Relaxed structures from a DFT study of interstitial H near the interface of Al2SiO5 on GaN(0001)

They can include metastable forms and reference structures, such as a clean host or a free molecule. Learned potentials proposed many of the starting structures, and made any amorphous part.

A periodic cell (Al60Ga150H9N150O152Si30, charge -1), relaxed in HSE06:
551
Lattice="11.037 11.47 0 -11.92 11.47 0 0.5053 -0.5656 23.5528" pbc="T T T"
N -0.33 4.746 0.004
N 0.997 10.145 0.048
N -8.353 12.393 0.04
N 4.5 17.753 0.008
N 0.437 1.673 0.071
N 2.679 3.946 0.089
N -3.442 5.562 0.123
N -1.215 7.855 0.096
N -4.277 8.615 0.072
N 7.247 8.6 0.084
N -10.503 10.143 0.062
N -2.109 10.868 0.091
N 9.368 10.868 0.106
N 3.146 12.388 0.056
N 0.029 13.117 0.065
N 2.242 15.435 0.12
N -3.844 17.012 0.088
N -1.639 19.306 0.093
Ga 3.652 7.535 0.542
Ga -3.476 12.19 0.501
Ga 8.004 12.186 0.54
Ga -6.554 12.958 0.508
Ga 4.938 12.953 0.536
Ga -4.356 15.19 0.535
Ga 3.171 19.011 0.545
Ga 1.407 5.302 0.603
Ga -1.632 6.017 0.635
Ga -4.814 6.837 0.648
Ga -5.662 9.84 0.575
Ga 5.852 9.827 0.579
Ga 2.828 10.542 0.589
Ga -8.679 10.558 0.603
Ga -1.239 14.458 0.643
Ga 7.105 15.207 0.584
Ga -7.431 15.964 0.577
Ga 4.049 15.989 0.617
Ga -2.048 17.463 0.631
Ga -5.227 18.284 0.632
Ga -0.823 3.012 0.663
Ga 0.57 8.347 0.667
Ga -2.569 9.083 0.732
Ga -11.826 11.389 0.732
Ga -0.339 11.37 0.724
Ga -9.699 13.663 0.69
Ga 1.8 13.654 0.707
Ga 0.967 16.768 0.657
Ga 0.137 19.806 0.679
Ga -2.979 20.547 0.752
N -3.894 3.741 2.544
N 3.618 7.56 2.537
N -5.649 9.885 2.541
N 5.847 9.88 2.544
N -3.46 12.159 2.484
N 8.023 12.155 2.513
N -6.535 12.914 2.486
N 4.951 12.913 2.509
N -4.327 15.205 2.509
N 3.162 19.036 2.547
N -0.803 2.98 2.607
N 1.42 5.298 2.57
N -1.67 6.045 2.59
N -4.774 6.815 2.603
N 0.553 8.338 2.597
N -2.549 9.105 2.649
N -8.733 10.621 2.566
N 2.758 10.615 2.556
N -11.833 11.381 2.648
N -0.352 11.378 2.64
N -9.64 13.659 2.616
N 1.846 13.66 2.629
N -1.236 14.445 2.592
N -7.417 15.962 2.551
N 4.058 15.971 2.581
N 0.979 16.766 2.605
N -2.097 17.506 2.585
N -5.199 18.275 2.589
N 0.115 19.806 2.609
N -2.972 20.569 2.663
Ga -2.578 2.469 3.19
Ga 2.74 3.998 3.181
Ga -0.342 4.772 3.206
Ga -3.448 5.531 3.194
Ga -6.548 6.294 3.188
Ga 4.942 6.281 3.167
Ga 1.88 7.061 3.218
Ga -1.215 7.823 3.231
Ga -4.339 8.6 3.211
Ga 7.154 8.589 3.21
Ga -7.412 9.344 3.187
Ga 4.079 9.338 3.178
Ga -10.483 10.121 3.248
Ga 1.003 10.118 3.234
Ga -2.137 10.9 3.225
Ga 9.347 10.898 3.245
Ga -5.215 11.659 3.174
Ga 6.269 11.653 3.191
Ga -8.287 12.398 3.201
Ga 3.197 12.39 3.206
Ga -3.016 13.936 3.172
Ga -6.092 14.697 3.159
Ga 5.381 14.7 3.184
Ga 2.3 15.466 3.212
Ga -0.783 16.23 3.222
Ga -3.879 16.988 3.181
Ga 1.436 18.535 3.249
Ga -1.649 19.283 3.247
Ga 0.519 1.704 3.255
Ga 0.08 13.169 3.254
N -2.561 2.465 5.141
N 2.741 3.989 5.139
N -3.441 5.527 5.148
N -6.541 6.295 5.145
N 4.948 6.289 5.126
N 4.073 9.355 5.141
N -5.202 11.655 5.135
N 6.278 11.656 5.147
N -2.996 13.936 5.128
N -6.085 14.7 5.118
N 5.386 14.703 5.139
N -3.87 16.993 5.138
N 0.536 1.697 5.198
N -0.339 4.761 5.151
N 1.869 7.065 5.162
N -1.215 7.835 5.173
N -4.33 8.6 5.162
N 7.159 8.596 5.16
N -7.412 9.356 5.151
N -10.492 10.127 5.195
N 0.99 10.129 5.177
N -2.116 10.898 5.168
N 9.364 10.894 5.187
N -8.29 12.405 5.159
N 3.189 12.406 5.162
N 0.096 13.17 5.198
N 2.298 15.461 5.168
N -0.777 16.229 5.167
N 1.425 18.536 5.193
N -1.652 19.3 5.191
Ga 0.094 -0.083 5.839
Ga 2.309 2.215 5.808
Ga -0.794 2.98 5.781
Ga -3.885 3.738 5.772
Ga 4.506 4.507 5.757
Ga 1.431 5.273 5.772
Ga -1.665 6.04 5.762
Ga -4.777 6.806 5.768
Ga 6.712 6.801 5.757
Ga -7.839 7.575 5.807
Ga 3.642 7.569 5.779
Ga 0.557 8.347 5.803
Ga -2.559 9.106 5.783
Ga 8.924 9.102 5.803
Ga -5.655 9.872 5.793
Ga 5.832 9.868 5.787
Ga -8.724 10.626 5.826
Ga 2.756 10.623 5.814
Ga -0.346 11.384 5.823
Ga -3.44 12.165 5.792
Ga 8.041 12.164 5.806
Ga -6.528 12.928 5.778
Ga 4.948 12.928 5.788
Ga 1.868 13.681 5.817
Ga -1.235 14.448 5.79
Ga -4.322 15.207 5.761
Ga 4.065 15.984 5.782
Ga 0.988 16.745 5.803
Ga -2.102 17.507 5.779
Ga 0.114 19.818 5.835
N -0.784 2.974 7.724
N -3.88 3.733 7.722
N 4.501 4.508 7.707
N 1.434 5.276 7.711
N -1.652 6.043 7.699
N -4.78 6.805 7.715
N 6.716 6.805 7.703
N 3.646 7.571 7.721
N 0.57 8.369 7.747
N -2.552 9.105 7.73
N -5.655 9.875 7.747
N 5.834 9.877 7.736
N -3.423 12.166 7.74
N -6.531 12.936 7.724
N 4.941 12.939 7.733
N -1.222 14.451 7.739
N -4.314 15.207 7.712
N 4.062 15.987 7.733
N 0.997 16.752 7.749
N -2.083 17.514 7.72
N 0.089 -0.086 7.8
N 2.306 2.212 7.774
N -7.835 7.576 7.751
N 8.933 9.101 7.755
N -8.728 10.627 7.789
N 2.751 10.628 7.772
N -0.349 11.384 7.783
N 8.058 12.164 7.752
N 1.867 13.68 7.786
N 0.129 19.839 7.784
Ga -0.327 4.759 8.325
Ga -3.432 5.537 8.29
Ga -1.201 7.834 8.321
Ga -5.2 11.669 8.346
Ga 6.277 11.673 8.346
Ga -3.865 17.006 8.299
Ga 0.526 1.709 8.395
Ga -2.537 2.482 8.379
Ga 2.746 4.016 8.385
Ga -6.537 6.289 8.401
Ga 4.952 6.282 8.358
Ga 1.881 7.058 8.351
Ga -4.321 8.585 8.35
Ga 7.155 8.586 8.359
Ga -7.411 9.34 8.437
Ga 4.075 9.34 8.399
Ga 0.995 10.143 8.45
Ga -2.124 10.875 8.406
Ga 9.352 10.876 8.432
Ga -8.275 12.408 8.408
Ga 3.203 12.398 8.416
Ga 0.085 13.172 8.392
Ga -2.983 13.949 8.376
Ga -6.093 14.726 8.351
Ga 5.381 14.724 8.37
Ga 2.313 15.481 8.398
Ga -0.765 16.233 8.358
Ga 1.447 18.539 8.393
Ga -1.642 19.301 8.362
Ga -10.485 10.152 8.473
N -3.412 5.55 10.208
N -1.164 7.827 10.244
N -3.835 17.017 10.22
N -2.52 2.501 10.339
N -0.323 4.748 10.253
N 4.957 6.261 10.296
N 1.878 7.054 10.271
N -4.323 8.571 10.288
N 7.146 8.577 10.301
N 4.083 9.323 10.342
N -5.192 11.692 10.273
N 6.277 11.709 10.265
N -2.963 13.963 10.338
N -6.093 14.747 10.292
N 5.376 14.744 10.318
N -0.744 16.228 10.306
N 1.455 18.54 10.323
N -1.602 19.291 10.296
N 0.514 1.709 10.355
N 2.724 4.025 10.35
N -6.544 6.268 10.357
N -7.408 9.317 10.396
N -2.15 10.866 10.376
N 9.317 10.868 10.413
N -8.262 12.411 10.373
N 3.208 12.395 10.387
N 0.071 13.171 10.355
N 2.303 15.483 10.366
N -10.49 10.194 10.478
N 0.99 10.18 10.455
Ga -1.636 6.053 10.778
Ga -2.084 17.516 10.84
Ga 2.296 2.224 10.89
Ga -3.873 3.801 10.851
Ga -4.757 6.782 10.869
Ga 6.721 6.776 10.866
Ga 0.582 8.329 10.905
Ga -5.621 9.881 10.893
Ga 5.849 9.896 10.9
Ga 4.975 12.945 10.95
Ga -6.488 12.952 10.922
Ga 1.853 13.681 10.891
Ga -4.316 15.271 10.858
Ga 0.146 19.817 10.944
Ga 0.02 -0.04 11.048
Ga -0.764 3.025 10.992
Ga 4.497 4.528 11.009
Ga 1.385 5.31 10.956
Ga 3.641 7.532 10.992
Ga -2.547 9.022 10.967
Ga 8.916 9.023 10.995
Ga -0.417 11.408 11.026
Ga -3.456 12.178 10.95
Ga 8.002 12.199 10.961
Ga -1.21 14.481 10.98
Ga 0.997 16.785 10.952
Ga -7.84 7.533 11.112
Ga -8.66 10.627 11.115
Ga 2.82 10.591 11.1
Ga 4.061 15.986 11.051
H -2.362 8.711 12.452
H -2.883 20.103 12.473
O -1.696 5.753 12.59
O -4.647 6.39 12.649
O -5.431 10.242 12.622
O 6.018 10.411 12.601
O -5.061 17.846 12.641
O -3.901 3.839 12.707
O 3.578 7.091 12.732
O 0.976 8.245 12.704
O -4.286 15.273 12.709
O -2.115 17.143 12.677
O 0.551 19.756 12.744
O 2.283 2.059 12.754
O 4.233 4.131 12.84
O 1.011 5.521 12.809
O -3.52 12.483 12.832
O 7.919 12.573 12.832
O -6.376 13.264 12.786
O 5.039 13.309 12.812
O 1.802 13.555 12.753
O 0.751 16.965 12.846
O -0.362 0.397 12.899
O -0.341 3.175 12.881
O 3.303 10.433 12.869
O -8.199 10.608 12.897
O -0.803 11.825 12.887
O -0.786 14.634 12.889
O 3.706 15.633 12.924
O 3.132 18.561 12.89
Al -3.24 5.443 13.426
Al -4.724 13.698 13.414
Al 6.695 13.746 13.442
Al 0.648 1.806 13.547
Al 0.187 13.236 13.521
Al -7.974 13.762 13.524
Al -0.766 16.323 13.471
Al -3.705 16.901 13.503
Al -0.505 4.846 13.581
Al 2.182 6.628 13.622
Al 3.436 13.71 13.602
Al 9.091 11.649 13.844
Al 1.736 18.13 13.803
Al -2.371 11.546 13.865
O -3.276 9.969 14.02
O 8.161 10.091 13.97
Si -4.961 9.975 14.097
Si 6.476 10.092 14.076
Al 6.354 7.046 14.231
Si 0.621 8.828 14.162
Si 0.152 20.348 14.191
Al -5.112 6.983 14.269
Si 4.247 4.809 14.389
O 1.335 10.253 14.436
Si 2.89 10.797 14.365
Si -8.581 10.882 14.419
O 5.952 8.658 14.546
O -0.906 8.803 14.509
O -10.097 10.244 14.532
Si 3.83 16.214 14.463
O -1.395 20.384 14.464
O -2.261 4.48 14.598
O -3.332 6.961 14.573
O 3.055 12.357 14.633
O -3.784 18.513 14.559
O -5.514 8.576 14.653
O -8.3 12.46 14.72
O 2.855 5.468 14.768
O 5.535 5.64 14.795
Al 8.858 8.628 14.801
O 5.134 17.02 14.843
Al -2.559 8.52 14.89
O -3.106 16 14.893
O 1.402 7.608 14.998
O -7.676 14.741 15.036
O -4.561 13.793 15.088
O 6.718 13.945 15.12
O 3.633 14.707 15.139
O 2.518 16.986 15.118
O 0.758 19.046 15.053
O 0.871 1.71 15.204
O -5.331 11.089 15.166
O 6.084 11.173 15.186
O 0.359 13.141 15.197
O -0.683 16.792 15.217
O -0.224 5.392 15.421
O 9.252 12.179 15.434
O -2.086 12.015 15.474
O -7.873 10.307 15.833
O 3.572 10.266 15.825
Si -2.069 16.274 16.026
Si -1.721 4.853 16.064
Al 0.689 6.636 16.322
O 8.547 9.152 16.384
Al -7.903 13.627 16.432
Al -0.341 18.308 16.394
O -2.806 9.124 16.46
Al 0.618 12.16 16.533
Al -6.213 10.964 16.639
Al 5.161 11.06 16.641
Si -5.024 13.842 16.573
Si 6.245 13.88 16.611
Al 3.146 13.857 16.75
Al 1.224 1.261 16.797
O -6.338 12.849 16.777
O 4.864 12.971 16.829
O -1.533 3.479 16.892
O 0.795 10.446 16.899
O -1.711 14.938 16.864
O -2.141 17.649 16.942
O -2.272 6.035 16.95
Al 8.944 12.442 17.04
O 1.361 14.949 16.971
Al 2.309 16.526 16.996
O -10.662 10.879 17.06
Al -2.372 12.453 17.056
O -5.255 15.265 17.233
O -0.707 19.795 17.241
O -0.091 7.866 17.311
O 2.234 12.381 17.273
O -8.985 12.518 17.259
O 6.183 15.306 17.308
O 1.329 3.052 17.447
Al 2.673 10.553 17.391
Al -8.787 10.713 17.383
O 0.958 17.666 17.421
O 1.741 5.895 17.504
O 4.047 3.571 17.615
O -3.969 13.03 17.576
O 7.314 12.991 17.572
O 4.107 6.841 17.74
Al -0.184 14.637 17.683
O 3.563 15.355 17.743
O -4.949 6.772 17.757
O 6.834 6.758 17.83
Si 8.101 9.545 17.824
O -4.928 10.036 17.771
O 6.509 10.017 17.773
O 3.346 18.076 17.754
Si 0.466 9.208 17.934
Si -3.34 9.555 17.862
O -0.631 12.723 17.864
Si -0.031 21.032 17.936
O -0.481 1.319 18.011
Al -0.281 3.131 18.015
Al 2.469 4.295 17.973
O 2.102 8.93 18.182
O -9.458 9.106 18.152
O -7.216 10.768 18.194
O 4.223 10.763 18.218
O 8.862 11.014 18.241
Al -3.255 6.638 18.265
O -2.518 11.022 18.275
Al -3.38 18.152 18.26
Al 2.58 7.187 18.487
Al -6.391 15.468 18.547
Al 1.871 18.831 18.458
Si -6.288 6.881 18.6
Si 5.446 6.919 18.608
Al 5.088 15.534 18.632
O 8.543 8.376 18.842
O -3.124 8.331 18.877
O -0.252 9.948 19.149
Al -6.033 10.04 19.242
O -0.517 15.422 19.21
O -0.72 21.608 19.249
Al 5.466 10.071 19.259
Al -1.102 11.425 19.292
Al 10.199 11.505 19.325
O -2.952 16.735 19.267
O -0.393 4.2 19.361
O -6.588 8.296 19.36
Al -4.363 13.167 19.416
Al 7.022 13.185 19.422
H 2.664 4.337 19.515
O -2.894 5.363 19.476
O 5.415 5.513 19.538
O 5.143 8.304 19.486
O -2.458 2.619 19.59
O -2.746 13.973 19.564
O -5.711 14.246 19.647
O 4.851 17.026 19.607
O 5.675 14.25 19.689
Si -2.076 15.49 19.681
Si -1.942 4.182 19.882
O -4.83 11.508 19.941
O 6.665 11.504 19.958
O 2.067 6.916 20.093
O 1.595 18.451 20.073
O -0.885 0.876 20.939
O -1.208 12.279 20.892
O -6.14 10.031 21.103
O 5.315 10.082 21.151
O 1.338 2.594 21.313
O -10.245 11.108 21.328
O 1.299 11.055 21.27
O 0.982 14.01 21.348
O -1.755 15.252 21.322
O 1.883 16.18 21.326
O -2.519 18.752 21.335
O -2.134 7.371 21.355
O 6.404 7.425 21.422
O -5.166 7.479 21.377
O 2.932 8.975 21.397
O -8.574 9.088 21.377
O 8.011 9.838 21.37
O -3.462 9.865 21.366
O 7.118 13.345 21.412
O -4.284 13.357 21.371
O -7.336 14.152 21.41
O -1.524 3.825 21.466
Al 5.7 5.816 21.521
Al -5.86 5.861 21.547
O 0.122 6.007 21.46
Si 2.466 6.384 21.548
O 4.093 6.638 21.51
Al -6.908 8.438 21.523
Al 4.66 8.413 21.494
O 0.23 8.632 21.493
Si -4.741 10.819 21.491
Si 6.742 10.812 21.518
Al -2.482 13.572 21.509
O 4.121 13.984 21.481
Si -5.69 14.379 21.509
O -5.174 15.903 21.515
O 6.168 15.901 21.54
O -0.125 17.488 21.512
Si 1.924 17.815 21.514
O 3.56 18.154 21.538
O -0.217 20.108 21.492
Al -2.137 2.118 21.583
Al 0.366 4.263 21.612
O 2.215 4.774 21.554
Si 5.732 14.354 21.575
Al 0.034 15.672 21.604
Al 7.948 8.121 21.743
Al -3.605 8.151 21.724
Al 0.768 1.011 21.77
Al 2.996 3.231 21.771
Si -9.985 9.607 21.84
Si 1.528 9.56 21.827
Al 0.405 12.424 21.764
Al 2.594 14.659 21.834
Si -0.65 7.326 21.887
Si -1.038 18.773 21.896
H -1.6 10.221 22.627
H 9.868 10.229 22.643
H -7.896 11.824 22.575
H 3.621 11.846 22.59
H -3.374 16.462 22.623
H -2.961 4.995 22.658
N -4.761 11.123 23.272
N 6.738 11.119 23.297
N 2.316 6.567 23.399
N -2.455 13.386 23.418
N -5.619 14.142 23.419
N 1.851 17.988 23.398
N -2.053 1.92 23.474
N 5.475 5.69 23.545
N -6.876 8.742 23.506
N 4.646 8.727 23.498
N 5.845 14.155 23.471
N -0.228 15.63 23.541
